## BaSi2 (P-3m1, no. 164), fixed CaSi2 cell
DFT (PBEsol) results
remark: doubtful
in-plane Drude plasma frequency: 4.849 eV